Simulation summary

PET-OMAD-S (machine-learned potential) predicts that the H_i⁰ defect in tetragonal RhPt2 (space group I4/mmm, #139) (in the platinum-rich limit, using a cell of 27 atoms) has a defect formation energy of 0.5 eV.
optPBE-vdW gives a neutral Tl vacancy in TlHSnF6 (space group P1) (36-atom cell, from the pure elements) (remark: doubtful: it includes the strain energy of another functional's geometry) a defect formation energy of 4.3 eV.
DFT-r2SCAN gives the Cu_S⁰ defect in cubic BaCu3S3 (space group Pm-3n, #223) (28-atom supercell, elemental reference states) a defect formation energy of 3.0 eV.
DFT-PBEsol gives the H_i⁰ defect in monoclinic Ca3Mg7Zn2 (space group C2/m, #12) (36-atom supercell, elemental reference states) (remark: doubtful: the cell, or its vacuum, may be too small for this result) a defect formation energy of -0.5 eV.
LAK gives the V_N⁰ defect (site 3 of 4) in monoclinic KCN4HO5 (space group Cc, #9) (24-atom supercell, elemental reference states) (remark: doubtful: it includes the strain energy of another functional's geometry) a defect formation energy of 1.8 eV.
SCAN predicts that the Li_i⁰ defect in monoclinic Ga7P4AsSb2 (space group Cm, #8) (28-atom supercell, elemental reference states) (remark: doubtful: it includes the strain energy of another functional's geometry) has a defect formation energy of 0.4 eV.
PET-OMat-S (machine-learned potential) predicts that the Al_Cu⁰ defect (site 2 of 2) in trigonal Ag3Cu2Al (space group P3m1, #156) (24-atom supercell, elemental reference states) has a defect formation energy of -0.8 eV.
DFT (LDA) gives the Si_i⁰ defect in tetragonal Au5SiSb (space group P4/mmm, #123) (28-atom supercell, elemental reference states) (remark: doubtful: it includes the strain energy of another functional's geometry) a defect formation energy of 1.5 eV.